First-principles data

BaCaAu₂Bi₂ [P3̄m1] / PET-MAD-S 1.6 (machine-learned potential) (remark: without LO-TO splitting) / highest phonon wavenumber at q = 0 (without LO–TO splitting): 168 cm⁻¹
Co₂C [Pnnm], uniaxially strained by +1.2% along [100] / MACE-MPA-0 (machine-learned potential) (remark: without LO-TO splitting) / highest phonon wavenumber at q = 0 (without LO–TO splitting): 500 cm⁻¹